Computed values

gas-phase dissociation BPhCl2 → BCl2 + Ph by CCSD(T)//ωB97X-D3(BJ) (remark: not checked against measurements) -> bond dissociation energy at 0 K 5.12 eV
exchange reaction MoOCl3(g) + Zn(C2H5)2(g) → MoO(C2H5)Cl2(g) + Zn(C2H5)Cl(g) by transition-state theory with Eckart tunneling on PW6B95-D3(BJ)//ωB97X-D3(BJ) (remark: not checked against measurements; a lower saddle may exist; overstated, as the saddle lies below the reactants) -> log10 of the rate constant in cm³ molecule⁻¹ s⁻¹ (100 °C, high-pressure limit) -13.6, log10 of the rate constant in cm³ molecule⁻¹ s⁻¹ (200 °C, high-pressure limit) -14.2, log10 of the rate constant in cm³ molecule⁻¹ s⁻¹ (300 °C, high-pressure limit) -14.5, log10 of the rate constant in cm³ molecule⁻¹ s⁻¹ (400 °C, high-pressure limit) -14.8
interstitial Sb in amorphous Zr41Si11N48, initial guess: largest voids, structure relaxed, mean across sites by RPBE on r2SCAN geometries (remark: the same calculation in r2SCAN missed its lab check; a learned potential made the glass; single hops understate the barrier to diffusion) -> barrier of the easiest single hop 1.19 eV, solution energy at the easiest hop's saddle (against bulk Sb) 2.19 eV
an O vacancy with added 2 H near the interface of Al2O3 on Ga-terminated GaAs(001), 0.1 Å into the amorphous Al2O3 from interface 1, the upper cation-terminated (001) face of GaAs against Al2O3 by HSE06 hybrid DFT (remark: one site in one model; the passivant doesn't stay bonded at the defect; includes a wider rearrangement of the stack; this method missed its lab check) -> transition level above valence band of GaAs (+4/+2) 0.37 eV
GaAs, substitutional Au on the Ga site, charge +1, spin 3/2, about C3v symmetry, nucleus: As with 4 Ga at 2.45 to 2.46 Å, 6.17 Å from the atom with the most spin, mean of 3 alike by PBEsol on HSE06 geometries (remark: the ground state is unsure; not a gapped ground state in this method) -> quadrupole coupling eQVzz/h of ⁷⁵As 6.61 MHz, net spin on the atom (in its Voronoi cell) 0.036 electrons
β-Si3N4(0001) terminated with 6.0 NH2 and 6.0 NH groups per nm², reaction N-Zr(C5H5)(NMe2)2* + N2H4 → N-Zr(C5H5)(NMe2)(NHNH2)* + HNMe2 (co-reactant's ligand exchange; following N-H* + ZrCp(NMe2)3 → N-Zr(C5H5)(NMe2)2* + HNMe2; the grafted Zr is bonded to one NH of the surface), computational cell spanning 1.50 nm^2 by r2SCAN+rVV10 -> highest occupied level of the slab (before the step, relative to vacuum) -4.34 eV, lowest unoccupied level of the slab (before the step, relative to vacuum) -0.77 eV, change in the cell's outward dipole (at the transition state, from the surface before the step) 0.18 e Å, Hirshfeld charge of the reacting Zr atom (at the transition state) 0.94 e
sapphire (Al2O3), substitutional Y on the Al site neighboring an O vacancy defect, total magnetization (μB): 1 for q = +1, 0 for q = 0 by HSE06 hybrid DFT -> mass-weighted displacement ΔQ between the charge states (+1/0) 1.61 amu^½ Å, largest displacement of an atom between the charge states (+1/0) 0.18 Å
bare Ir(111) slab, surface Ir atom (bonded to 9 Ir, and to 2 C of the adsorbate; 0.2 Å above the adsorbate-free surface's top heavy atom) beside intact adsorbed (1,3-cyclohexadiene)(methylcyclopentadienyl)iridium, coverage = 0.98/nm2 by r2SCAN ΔSCF on r2SCAN+rVV10 geometries (remark: its lab check passed, but had no case like this; partly dissociated, with a bond stretched by over 18%) -> core-level Ir 4f7/2 binding energy (from the Fermi level, calibrated to one measured line) 60.65 eV, core-level Ir 4f7/2 binding-energy shift (relative to the substrate's own line) -0.16 eV, initial-state part of the Ir 4f7/2 shift (relative to the substrate's own line) -0.35 eV, final-state (screening) part of the Ir 4f7/2 shift (relative to the substrate's own line) 0.19 eV
(2×1) Si0.5Ge0.5(100) with one chlorine atom chemisorbed on each atom of the surface dimers, etch step (*Ge)(*Si)(*SiCl)GeCl + H(g) → (*Ge)(*SiCl)GeHCl + *Si• (H• breaking the Ge-Si back bond, from the Ge side), at a site with one Ge that starts bonded to Cl at 2.16, Si at 2.41, Si at 2.47 and Ge at 2.44 Å, whose 2.41 Å bond breaks, 1.22 nm² cell by r2SCAN+rVV10 (remark: one random arrangement of the alloy; other bonds change too) -> zero-point correction to the reaction energy (from the separated reactants to the product) 0.17 eV
Ru (space group P63/mmc, No. 194), pair of hydrogen and nitrogen interstitials, 96-site supercell, H–N distance 2.75 Å, 2 shared host neighbors, H coordinated by 6 Ru and N by 6 Ru by PBEsol on rescaled r2SCAN geometries (remark: not checked against measurements) -> binding energy (positive if they attract) -0.088 eV
bare (001) surface of monoclinic HfO2, C atom (bonded to 3 H and Si, and to Hf of the surface) of intact adsorbed SiMe4, coverage = 0.95/nm2 by r2SCAN+rVV10 (remark: the surface is metastable, as it has a lower form) -> shortest bond length C-H 1.09 Å, longest bond length C-H 1.10 Å, bond length C-Si 1.90 Å, bond length C-Hf (to the surface) 2.75 Å, height above the adsorbate-free surface's top heavy atom 1.5 Å
the reaction PtF4* → PtF3* + F* on Pt(111) by r2SCAN+rVV10//rev-vdW-DF2 (remark: the same calculation in rev-vdW-DF2 missed its lab check) -> activation barrier from the adsorbed reactant 0.65 eV
bare Cu(111), Cl atom (bonded to Al; Cl-Al 2.18 Å) of intact adsorbed Al2Cl6, coverage 1.14 per nm² by PBEsol ΔSCF on r2SCAN+rVV10 geometries (remark: its lab check passed, but had no case like this; partly dissociated, with a bond stretched by over 18%; at best metastable, as a reacted form is lower) -> core-level Cl 2p3/2 binding energy (from the Fermi level, calibrated to one measured line) 198.42 eV
perovskite-phase SrZrO3 with 2 erbium substituted for zirconium and 1 oxygen vacancy for every 8 formula units, Pm-symmetry configuration, lowest in energy of those found, stress σ = 0, pseudocubic directions with c ≥ b ≥ a by r2SCAN+rVV10 (remark: this method missed its lab check; the cell is polar, so this may be a frozen ferroelectric's response) -> soft-mode frequency along a 70 cm-1, soft-mode frequency along b 216 cm-1, soft-mode frequency along c 233 cm-1, soft-mode share of the ionic permittivity along a 0.12, soft-mode share of the ionic permittivity along b 0.22, soft-mode share of the ionic permittivity along c 0.23
amorphous In-Ga-Zn oxide (In:Ga:Zn = 2:1:2), O atom (bonded to 3 In and 1 Ga; 3.15 Å from the defect) at an O vacancy holding two H (charge +2; as one H on metal and a hydroxyl; the missing O was bonded to 1 In, 1 Ga and 1 Zn; nearest metals Ga at 1.7 Å, In at 2.3 Å, Zn at 2.4 Å, In at 3.3 Å and Zn at 3.4 Å) by r2SCAN meta-GGA (remark: such values missed their lab check; a learned potential made the glass; the sign means little, as η is near 1) -> quadrupole coupling C_Q of ¹⁷O 3.54 MHz, field-gradient asymmetry η 0.90
silanol-terminated SiO2 (α-cristobalite, (101) face) with 4.9 single ≡Si–OH sites per nm², C atom (in C6H8Ir; bonded to H, 2 C and Ir; one of 4 alike) of the adsorbed product of the step O-H* + Ir(MeCp)(chd) → O-Ir(chd)* + MeCpH (chd = 1,3-cyclohexadiene), coverage = 0.61/nm2 by r2SCAN ΔSCF on r2SCAN+rVV10 geometries (remark: its lab check passed, but had no case like this; the product may have lower forms) -> core-level C 1s binding energy (from the vacuum level of the adsorbate-free surface, calibrated to one measured line) 290.71 eV
bare Ge(100), with buckled dimers (p(2×2)), surface Ge atom (bonded to 3 Ge, and to O of the adsorbate; 0.6 Å below the adsorbate-free surface's top heavy atom) beside intact adsorbed SiMe3(OMe), coverage 0.78 per nm² by PBEsol ΔSCF on r2SCAN+rVV10 geometries (remark: its lab check passed, but had no case like this; a 3p hole stands in for the 3d one) -> core-level Ge 3d5/2 binding energy (from the vacuum level of the adsorbate-free surface, calibrated to one measured line) 34.28 eV, core-level Ge 3d5/2 binding-energy shift (relative to the substrate's own line) 0.46 eV
cleavage of the Si–H bond in the SiGe cluster model SiH(GeH3)(OH)–H by HF in aqueous solution, with 3 extra explicit water molecules and 1 M etchant, via an associative route by ωB97M-V/C-PCM//B3LYP-D4 (remark: this method missed its lab check) -> Gibbs energy barrier at 25 °C (largest rise from the reactants or any minimum reached first) 73.5 kJ/mol, log10 of the Eyring rate per bond in s⁻¹ (25 °C, 1 mol/L of etchant) -0.1
interstitial Ni in amorphous Ta3N5, lowest-energy site per supercell, averaged over supercells by r2SCAN+rVV10 on r2SCAN geometries (remark: not checked against measurements; a learned potential made the glass) -> transition level above valence band (+3/+2) 0.44 eV, transition level above valence band (+2/+1) 1.19 eV
H-covered 3C-SiC(001)-2×1, those unreacted Si-H bonds that were held in place (14 per cell) around the step CH3(g) + H* → CH4(g) (at a surface Si atom), slab model with a cell area of 1.5 nm² by finite-field PBEsol (remark: not checked against measurements; the product may have lower forms; each bond is taken as a local mode) -> summed infrared intensity of their stretches (after the step, field normal to the surface) 138 km/mol
gaseous AlMe2(NSi2H6), name: (disilylamido)dimethylaluminium by binary-encounter-Bethe (BEB) theory on G0W0 levels//ωB97X-D3(BJ) (remark: not checked against measurements) -> total electron-impact ionization cross section at 12 eV 0.560 Å², total electron-impact ionization cross section at 15 eV 3.07 Å², total electron-impact ionization cross section at 20 eV 8.29 Å², total electron-impact ionization cross section at 30 eV 15.2 Å², total electron-impact ionization cross section at 50 eV 19.9 Å², total electron-impact ionization cross section at 70 eV 20.4 Å²
the reaction (CH3)3CNH2* → CH3C(CH2)(CH3)NH2* + H* on Mo(110) precovered with 2.3 (Cp) per nm², 1.75 nm² cell by harmonic transition-state theory on RPBE//rev-vdW-DF2 (remark: may be too fast, as any rise to the separated fragments isn't counted; the reactant is unbound in this method, so this means little) -> log10 of the forward rate constant in s⁻¹ (200 °C) 3.0, log10 of the forward rate constant in s⁻¹ (300 °C) 4.6, log10 of the forward rate constant in s⁻¹ (400 °C) 5.8
SiO2 on (001) silicon, O atom (bonded to 2 Si at 1.63 Å with an angle of 128°; 1.5 Å from the defect's centre; 1.8 Å into the amorphous SiO2 from the interface) at a regular Si-Si bond with added 2 F (charge 0; 1.1 Å into the amorphous SiO2 from the interface) in a stack by HSE06 ΔSCF (remark: atoms' shifts narrowly missed their lab check; one small model of the interface; atoms move off their sites) -> core-level O 1s binding-energy shift (relative to the mean line inside the amorphous SiO2 without the defect) -0.28 eV
amorphous InGaZnO4 with 6.9 OH/nm², band of the Hf-O stretch of OH bonded to Ga and Hf (one mode per cell) at the reacting site after the step O-HfCl3* + H2O → O-HfCl2(OH)* + HCl (earlier: HfCl4 binds at O-H and loses Cl as HCl), slab model with a cell area of 1.2 nm² by rev-vdW-DF2 (remark: not checked against measurements; one small patch, and a learned potential made the glass; other bonds also changed, which the equation doesn't show; the product may have lower forms) -> infrared intensity (per cell, field normal to the surface) 5.7 km/mol
GaN, substitutional In on the Ga site neighboring an interstitial H atom, net magnetization 1 μB (q = 0), 0 μB (q = -1), metastable geometry for q = 0 by DD-r2SCAN (remark: one charge is never the lowest (negative U); the pair isn't bound at some charges; such values missed their lab check) -> vertical emission energy if radiative (electron capture at charge 0) 0.52 eV, vertical photoionization energy (electron release from charge -1) 2.35 eV, vertical emission energy if radiative (hole capture at charge -1) 1.34 eV, vertical photoionization energy (hole release from charge 0) 3.17 eV
amorphous indium gallium zinc oxide with an atomic ratio of In:Ga:Zn = 3:2:1, In atom (with a share of the trapped electrons; neighbours O at 2.10, 2.20, 2.27, 2.40 and 2.53 Å; nearest metal In at 3.00 Å; 1.9 Å from the defect) at an O vacancy (charge 0; the missing O was bonded to 3 In and 1 Ga; nearest metals In at 1.9 Å, In at 2.1 Å, In at 2.4 Å, Ga at 2.4 Å and Ga at 3.7 Å) by HSE06 on r2SCAN geometries (remark: such values missed their lab check, which had only other elements; a learned potential made the glass; it may ionize in a larger cell; the sign means little, as η is near 1) -> quadrupole coupling C_Q of ¹¹⁵In 345 MHz, field-gradient asymmetry η 0.91
amorphous indium gallium zinc oxide with an atomic ratio of In:Ga:Zn = 3:1:1, O atom (bonded to 2 In and 2 Zn; 3.20 Å from the defect) at interstitial H (charge -1; as a hydroxyl; nearest metals Zn at 2.5 Å, In at 2.6 Å, In at 2.6 Å, Ga at 2.6 Å and In at 2.9 Å) by r2SCAN meta-GGA (remark: such values missed their lab check; a learned potential made the glass; metals trap two of the electrons, and in HSE06 such forms are almost never as stable as charge +1; includes a lasting rearrangement of the glass) -> quadrupole coupling C_Q of ¹⁷O 2.67 MHz, field-gradient asymmetry η 0.52
hydrogenated amorphous Si network (H12Si108) in which 10% of the atoms are H, reaction Si-Si + H2S → Si-SH + H-Si of one molecule with one Si-Si bond, at one 2.45 Å bond picked for a low product, with the attacked Si bonded to 1 H and 3 Si, and the leaving Si to 4 Si at angles of 109°, 119° and 122° to the bond by r2SCAN on r2SCAN+rVV10 geometries (remark: barely checked against measurements; a learned potential made the glass; other bonds change too; probably about 0.2 eV too low, to judge by coupled cluster on molecules) -> activation barrier (from the molecule's lowest state beside the bond) 1.64 eV
rutile GeO2, substitutional Au on the Ge site, charge -1, spin 1, about D2h symmetry, nucleus: Ge with 6 O at 1.82 to 1.94 Å, 2.92 Å from the atom with the most spin, mean of 2 alike by r2SCAN on HSE06 geometries (remark: the isotropic part lacks core polarization) -> isotropic ⁷³Ge hyperfine coupling a 4.64 MHz, axial ⁷³Ge hyperfine coupling b (A∥ = a + 2b) -0.10 MHz
an As dangling bond (backed by one As, one Ga and one In) near the interface of Al2O3 on As-terminated In0.5Ga0.5As(001), 1.4 Å into the In0.5Ga0.5As from interface 2, the lower As-terminated (001) face of In0.5Ga0.5As against Al2O3, total charge 0, reaction: among the atoms of As-Cl + H2O, a step that breaks As-Cl, Al-O, Al-O and O-H and forms As-O, O-H, O-Al, Al-Cl and Al-O by r2SCAN meta-GGA (remark: one path at one site in one model; a more direct path may be much lower; an end point may not be fully relaxed; more than one step, with one saddle converged; the path dips below its start; only H's modes are counted, with one too many at the saddle; not checked against measurements) -> zero-point correction to the forward barrier (with hydrogen) -0.103 eV, zero-point correction to the forward barrier (with deuterium) -0.073 eV, zero-point correction to the reverse barrier (with hydrogen) -0.083 eV, zero-point correction to the reverse barrier (with deuterium) -0.059 eV, zero-point correction to the reaction energy (with hydrogen) -0.020 eV, zero-point correction to the reaction energy (with deuterium) -0.014 eV
polar orthorhombic ZrO2 (space group 29) with cation-site Nd at 6.25% and compensating O vacancies on 1.56% of the O sublattice, (001) film biaxially strained by 0%, one Zr30Nd2O63 SQS, P reversal in 32 f.u., lowest path found, path unconstrained by DFT-LDA (remark: not checked against measurements) -> switching barrier 24.0 meV per formula unit
Mo segregated to the coincidence interface between Ru(0001) and N-terminated TaN(0001) in the WC structure, one impurity atom per 1.01 nm², near-coincidence match of 16:13 surface cells, in-plane rotation 13.9°, misfit accommodated by straining TaN 2.2% and 2.2% by RPBE (remark: not checked against measurements; an idealized interface, with no sites tried inside the TaN) -> segregation energy from a substitutional site in bulk Ru (negative if bound) (most stable site) -0.77 eV